Calculated properties

* initially bare 4H-SiC(11-20) slab + 14.9 S nm⁻², 1.07 nm^2 surface supercell: r²SCAN+rVV10 (remark: a rebuilt layer, which a real surface needn't reach) mean Bader charge before the modification (lifted surface C bonded to 2 S of the added atoms) -2.76 e, mean Bader charge after the modification (lifted surface C bonded to 2 S of the added atoms) -0.25 e
* Ge(110):H with one H on every top-layer Ge atom, after uptake of 1.5 HCl per nm², 1.36 nm^2 surface supercell: r²SCAN+rVV10 (remark: a rebuilt layer, which a real surface needn't reach) mean Bader charge before the modification (surface Ge bonded to 1 Cl of the added atoms) 0.31 e, mean Bader charge after the modification (surface Ge bonded to 1 Cl of the added atoms) 0.43 e, mean length of the intact back bonds to Ge before the modification (surface Ge bonded to 1 Cl of the added atoms) 2.433 Å, mean length of the intact back bonds to Ge after the modification (surface Ge bonded to 1 Cl of the added atoms) 2.427 Å